Computed values

| compound | symmetry | system | functional | remark | total spin magnetic moment of the cell [Bohr magnetons] | maximum site-projected spin moment [Bohr magnetons] |
|---|---|---|---|---|---|---|
| Mg2Cd2STe3 | Pmm2 | In-for-Cd substitution (next to 4 Te), sublattice concentration 1/8 | PBEsol | doubtful | 0.496 | 0.112 |
| Li16Nb2N8O | R-3 | neutral N interstitial, supercell of 27 atoms | PBEsol | - | 1 | 0.165 |
| cubic SrZrO3 | - | vanadium-for-Zr substitution, sublattice concentration 1/8 | PBE | - | 1 | 0.769 |
| GaAlO3 | R3 | neutral vacancy on the Ga sublattice (6-fold site), supercell of 40 atoms | PBEsol | - | 3 | 0.253 |
| wurtzite AlP | P63mc | neutral Al-on-P antisite, supercell of 36 atoms | rev-vdW-DF2 | doubtful | 0.471 | 0.043 |
| 2H delafossite AgAlO2 | - | Hg-for-Al substitution, +1% equibiaxial strain parallel to (0001), Hg doping level 12.5% | PBEsol | - | 0.992 | 0.200 |
| Al3GaP4 | P-43m | neutral P vacancy, 32-atom cell | PBE | - | 0.925 | 0.168 |
| CdZnIn4O8 | F-43m | N-for-O substitution (next to 3 In and 1 Zn), N doping level: 6.25% | r²SCAN | - | 1 | 0.497 |
| SrPbTi2O6 | I4mm | Ag-for-Pb substitution, sublattice concentration 1/4 | AM05 | doubtful | 0.417 | 0.062 |
| InAlN2 | P3m1 | Pb-for-In substitution (site 3 of 3), sublattice concentration 1/9 | LDA | - | 0.920 | 0.116 |
| ScInN2 | R-3m | Pb substituting for Sc, 1 in 7 | PBEsol | doubtful: the moment doesn't fit the electron count, so bands are partly filled on this k-mesh | 0.845 | 0.163 |
| Zn2BVAs4 | I-4 | Si-for-B substitution, sublattice concentration 1/4 | LDA | - | 0.914 | 0.324 |
| SnSi4C5 | Cm | neutral vacancy on the C sublattice (site 3 of 5), supercell of 30 atoms | r²SCAN+D3(BJ) | - | 2 | 0.172 |
| CsKCl2 | P21/m | neutral vacancy on the Cl sublattice (7-fold site), supercell of 32 atoms | LAK | - | 1 | 0.024 |
| Mg8O7N | P4/mmm | well-separated dopants | PBE | - | 2 | 0.801 |
| TiSnO4 | I-4m2 | In-for-Sn substitution, sublattice concentration 1/5 | PBE | - | 1 | 0.116 |